amorphous InGaZnO<sub>4</sub>, O atom (bonded to 1 Ga and 2 Zn; to 1 In, 1 Ga and 2 Zn without the defect; 3.24 Å from the defect) at an O vacancy holding two H (charge +2; as one H on metal and a hydroxyl; the missing O was bonded to 3 In and 1 Zn; nearest metals In at 1.8 Å, Zn at 2.0 Å, In at 2.4 Å, In at 2.6 Å and Ga at 3.5 Å) / LAK on r2SCAN geometries (remark: such values missed their lab check; a learned potential made the glass; includes a lasting rearrangement of the glass) / quadrupole coupling C_Q of ¹⁷O: 3.40 MHz